Task: estimate the HSE06 result for MnGaF₃ (R3m).
Answer: total magnetic moment per atom 0.00 Bohr magnetons per atom

Q: What does r²SCAN give for K2TlBi2F10 (Pmmm)?
A: The volume is 16.4 Å^3/atom.

Task: estimate the r2SCAN+rVV10 result for Sc₃TiMnP₅ (P6₃mc) (remark: the magnetic order is undecided).
Answer: total magnetic moment per atom 0.42 Bohr magnetons per atom

Q: What does r2SCAN+rVV10 give for ZrMo₂O₇ (P1̄)?
A: The formation enthalpy is -2.55 eV per atom.

Task: estimate the r2SCAN+U result for ZnNiZrO₄ (P4₁22).
Answer: density 5.72 g/cm3

Q: What does r2SCAN+rVV10 give for BeSnN₂ (Pna2₁)?
A: The density is 5.95 g/cm3 and the cohesive energy of the solid is 4.76 eV per atom.

Task: estimate the r2SCAN+DMFT at 600 K with U = 7 eV result for SrVO₃ (P6₃/mmc) (u: 7.0, double counting: following, bands: r2scan, kelvin: 600).
Answer: spectral weight on magnetic ions normalised to the total at the poorer edge of the DMFT energy gap, assigned 0 if there is no gap or a broad band sets it 0.00 %

Task: estimate the r²SCAN result for CaAs₂O₆ (R3).
Answer: shear modulus G 67 GPa and elastic modulus (E) 163 GPa

Task: estimate the r²SCAN result for Ba₃P₂F₄ (C222₁).
Answer: volume 23.4 Å^3/atom

Q: What does r2SCAN+rVV10 give for InSnSiSb (P3)?
A: The total magnetic moment per atom is 0.00 Bohr magnetons per atom.

Task: estimate the r²SCAN result for the (110) surface of Zr2TaNb2Mn6Fe2Al2 (I-4).
Answer: surface formation energy 2.22 J/m^2

Q: What does r2SCAN+rVV10 give for Cu₂ZnFe₂Al₂Te₈ (Cmm2)?
A: The volume is 28.0 Å^3/atom.

Q: What does r2SCAN+U give for Li₃Mn₂(CO₃)₃F (Cc) (remark: not an altermagnet, but too close in energy to one to be ranked)?
A: The spin polarisation of the current along its most favourable direction is 0.00 %, the maximal altermagnetic spin-splitting energy is 0.00 eV and the mean altermagnetic spin-splitting energy ⟨ΔE⟩ is 0.000 eV.

Task: estimate the r²SCAN result for YNiAs (P6₃/mmc).
Answer: formation enthalpy -1.16 eV per atom

Q: What does r²SCAN give for Ta₅N₃ (P31m)?
A: The volume is 12.7 Å^3/atom.

Q: What does r²SCAN give for La₂MnN₃ (Immm)?
A: The density is 6.80 g/cm3 and the cohesive energy of the solid is 5.52 eV per atom.